Compound & Case & Method & Remark & Average ICOHP(F–Zn) (added F bound to 3 Zn, one or more of which sit over 0.6 Å above it) [eV] & ICOBI_avg(F–Zn) for introduced F bound to 3 Zn (the highest of them more than 0.6 Å above that F) \\
\hline
a rearranged form of fluorinated wurtzite ZnO(10-10), with F, after adsorbing 6.0 HF per nm² & 1.34 nm² cell & r²SCAN+rVV10 & a rebuilt layer, which a real surface needn't reach; from a provisional projection & -1.04 & 0.11 \\